According to PBEsol + defect scattering theory, a Co dopant on a Ti site in TiSi2 (Cmcm) (remark: not checked against measurements) has a direction-averaged residual resistivity per atomic percent in the dilute limit of 116 μΩ cm per at.%.